Computed values

With HSE06, we obtain for a complex of gallium-site zinc and arsenic-site silicon (Zn_Ga–Si_As) in zinc-blende GaAs (charge -1, spin 1/2, about C3v symmetry, nucleus: Ga with 4 As at 2.45 to 2.46 Å, 6.14 Å from the atom with the most spin, mean of 3 alike) (remark: the isotropic part lacks core polarization) a gallium-69 hyperfine parameter along the principal axis of weakest coupling of 5.90 MHz, an intermediate-magnitude principal value of the ⁶⁹Ga hyperfine tensor of 6.32 MHz and a largest-magnitude principal value of the ⁶⁹Ga hyperfine tensor of 13.7 MHz.

With HSE06, we obtain for a complex of the hydrogen interstitial and titanium-site gallium (H_i–Ga_Ti) in rutile TiO2 (charge -1, spin 1/2, about C1 symmetry, nucleus: Ga with 6 O at 1.94 to 2.03 Å, part of the defect, 3.5 Å from the atom with the most spin) (remark: the isotropic part lacks core polarization) a gallium-69 hyperfine parameter along the principal axis of weakest coupling of 1.52 MHz, an intermediate-magnitude principal value of the ⁶⁹Ga hyperfine tensor of 1.65 MHz and a largest-magnitude principal value of the ⁶⁹Ga hyperfine tensor of 2.48 MHz.

With HSE06, we obtain for a complex of aluminum-site titanium and aluminum-site gallium (Ti_Al–Ga_Al) in wurtzite AlN (space group P63mc, no. 186) (charge 0, spin 1/2, about C1 symmetry, nucleus: Ga with 4 N at 1.93 to 1.96 Å, part of the defect, 3.19 Å from the atom with the most spin) (remark: the isotropic part lacks core polarization) a gallium-69 hyperfine parameter along the principal axis of weakest coupling of 52.4 MHz, an intermediate-magnitude principal value of the ⁶⁹Ga hyperfine tensor of 53.3 MHz and a largest-magnitude principal value of the ⁶⁹Ga hyperfine tensor of 62.0 MHz.

Calculations on Be on Ga's site next to interstitial H in beta-Ga2O3 (space group C2/m) (charge +1, spin 1/2, on the Ga site with 4 O at a mean 1.84 Å, about C1 symmetry, nucleus: Ga with 4 O at 1.81 to 1.93 Å, 1.93 Å from the atom with the most spin) with HSE06 (remark: the isotropic part lacks core polarization) yield a gallium-69 hyperfine parameter along the principal axis of weakest coupling of -64.2 MHz, an intermediate-magnitude principal value of the ⁶⁹Ga hyperfine tensor of -66.3 MHz and a largest-magnitude principal value of the ⁶⁹Ga hyperfine tensor of -68.7 MHz.

With HSE06, we obtain for a complex of nitrogen-site sulfur and gallium-site cadmium (S_N–Cd_Ga) in wurtzite GaN (charge +1, spin 1/2, about C1 symmetry, nucleus: Ga with 4 N at 1.94 Å, 1.94 Å from the atom with the most spin) (remark: the isotropic part lacks core polarization) a gallium-69 hyperfine parameter along the principal axis of weakest coupling of -93.8 MHz, an intermediate-magnitude principal value of the ⁶⁹Ga hyperfine tensor of -98.4 MHz and a largest-magnitude principal value of the ⁶⁹Ga hyperfine tensor of -99.1 MHz.